Simulation summary

| Formula | Space group | Case | Functional | Remark | Result | measured |
|---|---|---|---|---|---|---|
| 14H-silicon carbide | - | - | r2SCAN meta-GGA | - | density 3.22 g/cm^3; ΔE vs. competing phases -300 meV/atom; crystal binding energy relative to isolated atoms 6.44 eV/atom | SiC (carborundum): density = 3.17 g/cm³; SiC (zincblende, F-43m): cohesive energy = 6.15 eV per atom |
| Ru2Ir3ZnAlSi3 | C2/m | hydrogen in an interstitial position | r2SCAN meta-GGA | in a cell of 20 atoms | binding energy E_b of one inserted H atom -1.11 eV; change in cell volume induced by one extra hydrogen atom 6.8 Å³ | - |